First-principles data

Crystal & Space group & System & Theory & Remark & Result \\
\hline
InGaAs$_{2}$ & - & In primary knock-on atom (PKA), ZB with CuAu ordering, 4 As nearest neighbours, 144-atom cell, 0 K, PKA direction [-0.52 -0.3 1], 24° off the nearest-neighbour bond, straight-line miss distance 1.1 Å at the As atom 2.4 Å ahead & r2SCAN molecular dynamics & - & greatest kinetic energy of any other atom (after a recoil of 17.2 eV) 8.1 eV \\
hexagonal GaN & #186 & N primary knock-on atom (PKA), B4 (wurtzite) structure, knock-on atom with 4 bonds to Ga, 192-atom box at 0 K, knock-on direction [0.11 0.08 -0.19 -1], 10° from aiming at a first neighbour, Ga atom at forward distance 1.9 Å and lateral offset 0.3 Å & r2SCAN molecular dynamics & - & greatest kinetic energy of any other atom (after a recoil of 11.9 eV) 3.9 eV; greatest kinetic energy of any other atom (after a recoil of 14.3 eV) 4.9 eV; greatest kinetic energy of any other atom (after a recoil of 17.2 eV) 6.0 eV; greatest kinetic energy of any other atom (after a recoil of 20.6 eV) 7.4 eV; greatest kinetic energy of any other atom (after a recoil of 24.8 eV) 9.1 eV; greatest kinetic energy of any other atom (after a recoil of 29.7 eV) 11.2 eV \\
InGaZnO$_{4}$ & - & O primary knock-on atom (PKA), layered, Ga/Zn-ordered structure, axes b < a < c, bonded to 3 In and 1 Zn, 182-atom cell at 0 K, kicked along [0.04 1 0.49], 31° from pointing at a bonded neighbour, on a line that passes 1.1 Å from the O atom 2.6 Å ahead & r2SCAN molecular dynamics & may be off, as a trajectory didn't conserve energy well & greatest kinetic energy of any other atom (after a recoil of 18.8 eV) 2.4 eV; greatest kinetic energy of any other atom (after a recoil of 20.6 eV) 2.6 eV \\